crystal  system  method  remark  result
clean TiN(100)  reaction [C4H10O3P]* + Ru(tmm)(CO)3 → [C4H10O3P]Ru(tmm)(CO)2* + CO (Ru(tmm)(CO)3 = tricarbonyl(trimethylenemethane)ruthenium) at a full inhibitor layer of butylphosphonic acid (bound by BuPO3H2 → PC4H10O3* + ½ H2; 5.6 per nm²), slab cell with a surface area of 1.78 nm²  rev-vdW-DF2//r²SCAN+rVV10  not checked against measurements; from a constrained structure, not a true saddle; its electronic state is in doubt  E$_{TS}$ − E$_{IS}$, with the adsorbed state as initial state (IS) 9.47 eV
amorphous Si3N4 with 4.3 NH2 and 4.3 NH per nm²  reaction N-H* + BuCHCH2 → N-(BuCHCH2·H)* (BuCHCH2 = 1-hexene), 1.16 nm² cell  ωB97M-V//r²SCAN+rVV10  r2SCAN+rVV10 missed its lab check on barriers; its edge-sharing tetrahedra may be unusually reactive; one patch of a glass that a learned potential made; the slab has a lower form  E$_{TS}$ − E$_{IS}$, with the adsorbed state as initial state (IS) 2.42 eV; apparent activation energy relative to the separated reactants 1.70 eV
(110) face of silicon in which every outermost atom carries one hydrogen atom  reaction SiH4 → SiH3* + H* (opening one of the surface's Si-Si bonds), slab cell with a surface area of 1.25 nm²  HSE06-D3(BJ)//r²SCAN+rVV10  r2SCAN+rVV10 missed its lab check on barriers  E$_{TS}$ − E$_{IS}$, with the adsorbed state as initial state (IS) 2.57 eV; apparent activation energy relative to the separated reactants 2.35 eV
amorphous SiO2 with 4.1 OH per nm²  reaction O-H* + SiMe3(NHSiMe3) → O-SiMe3* + SiMe3(NH2) (SiMe3(NHSiMe3) = hexamethyldisilazane), 1.45 nm² cell  HSE06-D3(BJ)//r²SCAN+rVV10  r2SCAN+rVV10 missed its lab check on barriers; one patch of a glass that a learned potential made; the reference surface relaxed to a lower form; the slab has a lower form  E$_{TS}$ − E$_{IS}$, with the adsorbed state as initial state (IS) 0.60 eV; apparent activation energy relative to the separated reactants -0.66 eV; highest barrier measured from an on-path minimum 0.65 eV